Calculated properties

compound, space group, system, theory, remark, result
Co5Pt6Ni, Immm, "(001) surface, 11.3 Å film", r2SCAN meta-GGA, -, vacuum work function 5.05 eV
Mn4CrO8, "C2/m, monoclinic", -, DFT (PBEsol), not the ground state, electronic density of states near the Fermi level (within about 0.4 eV) 0.426 states/eV per atom; near-E_F spin polarization 4.72 %; maximum local spin moment 3.570 Bohr magnetons
NbMo2N3, "P6322, hexagonal", -, DFT (PBEsol), -, volume per atom 10.1 Å^3/atom
L12 FePd3, -, "Fe-site Al, substituted fraction x = 1/8", DFT (PBEsol), -, electronic density of states near the Fermi level (within about 0.4 eV) 0.956 states/eV per atom; near-E_F spin polarization -40.64 %; cell spin magnetic moment 30 Bohr magnetons; maximum local spin moment 3.318 Bohr magnetons
RbLiSnCl6, P312, "(11-20) surface, 13.0 Å film", HSE06 hybrid DFT, -, computed direct band gap 2.908 eV
Cs2Cd2OSe2, "C2/m, monoclinic", "Se-site S, substituted fraction x = 1/8", DFT-LDA, -, computed widest gap in the density of states around E_F 1.362 eV; computed energy separation between the highest filled and lowest empty states 1.362 eV
Mg4RhPd2Au, R-3m, "(11-20) surface, 8.9 Å film", HSE06 hybrid DFT, -, vacuum work function 4.13 eV
LaCuAlSi2, I-4m2, "(100) surface, 8.1 Å film", DFT-LDA, -, computed bandgap energy 0.00 eV
MgV2O2F8, C2/m, "sheet, 1 layer", HSE06+D3(BJ), -, computed direct band gap 5.491 eV
Ca2MnSnSe4, "P2/m, monoclinic", -, r2SCAN+rVV10, -, maximum local spin moment 4.630 Bohr magnetons
Ba2SrCa, R3m, "(11-20) surface, 4.2 Å film", DFT (PBEsol), "doubtful: the cells may differ in a second way, such as a distortion that only some of them made, so their differences needn't come from the stated change", surface energy per unit area 0.43 J m-2
PbSnTe2, "R-3m, rhombohedral", "(11-20) facet, 4.5 Å thick film", PET-OMat-S (machine-learned potential), -, surface energy per unit area 0.14 J m-2
Ga3SiCP3, Pm, -, PET-OMat-S (machine-learned potential), -, volume per atom 17.7 Å^3/atom
La4GaSb, "C2/c, monoclinic", "(100) facet, 8.2 Å thick film", DFT (PBEsol), -, computed bandgap energy 0.00 eV
Au5Cu, -, "(100) film, about 10 Å thick", DFT (PBEsol), -, unit-cell parameter a 4.073 Å; lattice parameter b 11.98 Å; nearest-neighbor distance averaged over all atoms 2.742 Å; thickness d from the bottommost to the topmost atom 7.975 Å
Ca2RhPt3, "R-3m, rhombohedral", "neutral O in an interstitial position, 24 atoms per supercell", HSE06 hybrid DFT, -, electronic density of states near the Fermi level (within about 0.4 eV) 0.378 states/eV per atom
MgNbPt2, "P4/mmm, tetragonal", -, r2SCAN meta-GGA, -, volume per atom 15.8 Å^3/atom
CuMnGaSeS2, "P1, triclinic", -, DFT (PBEsol), not the ground state, E_f -0.49 eV atom⁻¹
Ti12NiAl3, "P4/mmm, tetragonal", "neutral vacancy on the Al sublattice (site 2 of 2), 32 atoms per supercell", HSE06 hybrid DFT, -, electronic density of states near the Fermi level (within about 0.4 eV) 0.849 states/eV per atom
AuCoF6, "P-1, triclinic", "freestanding sheet, number of layers: 3", rVV10, -, CBM depth below vacuum 7.76 eV
CaYCuTe3, "P21/m, monoclinic", "(010) facet, 4.2 Å thick film", r2SCAN+rVV10+SOC, -, computed direct band gap 1.718 eV
MoSi7C8, "P3m1, trigonal", "Si-site Ge (site 3 of 7), Ge doping level: 14.3%", r2SCAN meta-GGA, -, unit-cell parameter a 3.106 Å; length of lattice vector c 20.77 Å; average distance from the dopant site to its 4 nearest neighbors 1.943 Å; change in average atomic volume 1.865 %
ZrTiMoIr, F-43m, -, DFT-LDA, -, electronic density of states near the Fermi level (within about 0.4 eV) 0.771 states/eV per atom
EuFe2Si2, "I4/mmm, tetragonal", -, r2SCAN meta-GGA, doubtful: it relaxed to a cell whose proportions differ from the given one's by over 8%, net magnetic moment μ 2.24 μB per atom
OsHCl6, "C2/m, monoclinic", -, HSE06 hybrid DFT, -, computed widest gap in the density of states around E_F 1.834 eV; computed energy separation between the highest filled and lowest empty states 1.834 eV; maximum local spin moment 1.778 Bohr magnetons
In5GaP3As3, "Pm, monoclinic", "neutral Ga antisite on the In site (site 5 of 5), vs. pure elements, 24 atoms/cell", TM, doubtful: it includes the strain energy of another functional's geometry, defect formation enthalpy ΔH_f -0.03 eV
VAu, "P21/m, monoclinic", "(100) facet, 8.2 Å thick film", DFT (PBEsol), -, nearest-neighbor distance averaged over all atoms 2.514 Å; geometric slab thickness excluding atomic radii 6.632 Å; minimum interatomic distance 2.325 Å
Y2C3N6, "C2/m, monoclinic", "Y-site Mn, substituted fraction x = 1/6", AM05, -, cell spin magnetic moment 4 Bohr magnetons; maximum local spin moment 3.755 Bohr magnetons
AuSn, "Pnma, orthorhombic", "(100) facet, 8.7 Å thick film", TM, -, vacuum work function 4.34 eV
Zr2Co2Al, "Immm, orthorhombic", -, DFT-LDA, -, computed bandgap energy 0.00 eV
Ta5RhPt4, P4/mmm, "(101) surface, 11.1 Å film", BLYP, doubtful: it includes the strain energy of another functional's geometry, surface energy per unit area 1.70 J m-2
Ti2V2C3N, "R-3m, rhombohedral", "neutral vanadium antisite on the Ti site, vs. pure elements, 32 atoms/cell", PET-OMat-S (machine-learned potential), -, defect formation enthalpy ΔH_f 1.32 eV